Task: estimate the rev-vdW-DF2 result for bond cleavage in SiH(CH3)3* to yield Si(CH3)3* and H* on Ir(111) with an acetylacetonate adlayer of 3.1 ligands nm⁻² (1.61 nm² cell, acac: acetylacetonate) (remark: this method missed its lab check on clean surfaces' barriers; the layer has a lower arrangement that the search missed; the barrier may be too high, as the path starts above the reactants' lowest state; the layer rearranges into a higher form than its reference, and a lower one may exist; the search may have missed a lower arrangement of the layer).
Answer: barrier height from the adsorbed reactant to the transition state 1.04 eV and transition-state energy relative to the gas-phase reactant 0.71 eV

Task: estimate the RPBE//rev-vdW-DF2 result for the reaction Rh(C2H4)2(Cp)* → Rh(C2H4)2* + (Cp)* on Rh(100) (remark: an adsorbate's ring lies on the surface, and has nearly left its metal; the barrier may be too low, as DFT didn't follow the whole path).
Answer: barrier height from the adsorbed reactant to the transition state 0.06 eV